r2SCAN run on ditantalum carbide [No. 164], lithium replacing tantalum (Li_{Ta}) finished: magnetic moment on the Li atom = 0 μB, relaxation volume = -1.3 Å^3, closest Li-C contact = 2.22 Å